KMg4Sb3 (P4/mmm) was studied in PET-MAD-S 1.6+D3(BJ) (machine-learned potential) (remark: without LO-TO splitting), where its top zone-centre optical mode equals 276 1/cm.
Within BLYP, Ag4TiTe4 (I-42m) (-1.5% biaxial strain in the (110) plane) is found to have an atomic volume of 32.6 Å³ per atom.